{"formula": "β-NiUO₄", "xc": "r²SCAN+U", "per-atom electron population of the occupied Ni(3d) states": 8.1, "occupied Ni 3d band center relative to the valence band maximum [eV]": -2.84, "per-atom electron population of the occupied U(6d) states": 1.6, "occupied U 6d band center relative to the valence band maximum [eV]": -3.78, "per-atom electron population of the occupied U(5f) states": 2.4, "occupied U 5f band center relative to the valence band maximum [eV]": -2.10}
{"formula": "rhombohedral Zr₆IrZn", "sg": "#148", "xc": "r2SCAN", "absorption cross section per particle volume (C_abs/V) for a small sphere immersed in water, 400 to 700 nm [μm²/μm³]": 15, "absorption cross section per particle volume (C_abs/V) for a small sphere immersed in water, 700 to 1350 nm [μm²/μm³]": 3.9}
{"formula": "monoclinic MnOF", "sg": "#12", "xc": "r²SCAN+U", "electron effective mass m_n* (density of states) [m_0]": 4.0, "effective conduction band density of states (300 K) [per cm³]": 2e+20, "spacing of the two lowest conduction bands in the spin channel of the CBM [eV]": 0.97, "effective mass of holes [m_0]": 2.3, "hole DOS effective mass [m_0]": 2.4, "300 K effective density of valence-band states N_V [per cm³]": 9.6e+19}
{"formula": "trigonal Pu₂O₂(CN₂)", "sg": "#164", "xc": "r2SCAN", "principal EFG component V_zz at the N site [×10²¹ V/m²]": 1.49, "EFG asymmetry (N)": 0.04, "N quadrupolar coupling constant C_Q (absolute value) [MHz]": 0.739, "position of the highest-frequency peak in the nitrogen NQR spectrum [MHz]": 0.562}
{"formula": "trigonal RbMgScBr₆", "sg": "#163", "xc": "r²SCAN+rVV10", "average Rb Bader charge [e]": 0.87, "average Mg Bader charge [e]": 1.72, "average Sc Bader charge [e]": 1.94, "average Br Bader charge [e]": -0.75}
{"formula": "ScOsH5", "sg": "Cmcm", "xc": "r2SCAN", "convex hull distance ΔE_hull [meV per atom]": 0.0, "crystal binding energy relative to isolated atoms [eV/atom]": 3.78, "crystal density [g/cm³]": 7.39, "formation energy with SOC [eV/atom]": -0.365}
{"formula": "tetragonal CrSnAsO₆", "sg": "#102", "xc": "r²SCAN+U", "per-atom electron population of the occupied Cr(3d) states": 4.0, "occupied Cr 3d band center relative to the valence band maximum [eV]": -2.20, "per-atom electron population of the occupied Sn(5s) states": 0.6, "occupied Sn 5s band center relative to the valence band maximum [eV]": -7.48, "per-atom electron population of the occupied Sn(5p) states": 0.9, "occupied Sn 5p band center relative to the valence band maximum [eV]": -5.12}
{"formula": "orthorhombic RbPaSnS₄", "sg": "#74", "xc": "r²SCAN+rVV10", "m_h* (∥ b) [m_0]": 0.48, "c-axis hole effective mass [m_0]": 0.90, "effective hole mass parallel to a [m_0]": 1.0}
{"formula": "monoclinic Ag₃SF", "sg": "#12", "xc": "r2SCAN", "bulk elastic modulus [GPa]": 44}
{"formula": "monoclinic ZnGe(PO₄)₂", "sg": "#12", "xc": "r2SCAN", "mean atomic volume [Å³ per atom]": 10.7}
{"formula": "monoclinic Pt₂As", "sg": "#12", "xc": "r2SCAN", "R(450 nm) [%]": 54, "R(550 nm) [%]": 55, "R(633 nm) [%]": 59, "R(650 nm) [%]": 59}
{"formula": "monoclinic Ag₂PbCl₄", "sg": "#12", "xc": "r²SCAN shifted to the HSE06 gap with spin–orbit coupling", "refractive index along a* (λ = 589 nm)": 2.03, "refractive index along the b axis at 589 nm": 2.11, "refractive index n_c at 589 nm": 2.13}